Calculated properties

1. BiSb3Se2Te4 in R3m, Sn-for-Sb substitution (site 1 of 3), 16.7% Sn: PBE+D3(BJ) calculated gap between filled and empty levels 0.000 eV